DFT results

GaIn3N4 (P-43m), neutral In vacancy, 32-atom cell by PBE -> mean outward relaxation of the nearest neighbours around the defect 0.196 Å, maximum change in position of a host atom 0.201 Å
monoclinic Ba3Al2TiO8 (Cm, No. 8), V_O^0 defect (site 8 of 8), supercell of 28 atoms by PBEsol -> mean outward relaxation of the nearest neighbours around the defect -0.077 Å, maximum change in position of a host atom 0.107 Å